N monomer on Mo(100) by PBEsol (remark: not checked against measurements) -> adatom binding energy relative to the free atom (negative = bound) -8.198 eV